DFT (r2SCAN) run on rhombohedral Ba₂PdAu₆Si (R-3m) finished: bare Drude plasma energy = 3.90 eV, smallest principal Drude plasma energy ħω_p = 3.17 eV, localized surface plasmon resonance quality factor −ε_1/ε_2 at 633 nm = 0.09, solar absorptance α_s (opaque) = 44 %, daylight transmittance of a 10 nm film = 35 %, width of the energy range where the principal components of Re ε differ in sign = 0.00 eV
DFT (r2SCAN) run on cubic BaIrGa₃ (Pm-3m) finished: bare Drude plasma energy = 2.37 eV, ħω of the lowest plasmon = 12.78 eV, solar absorptance α_s (opaque) = 56 %, daylight transmittance of a 10 nm film = 29 %, average interband ε₂ between 800 and 2500 nm = 16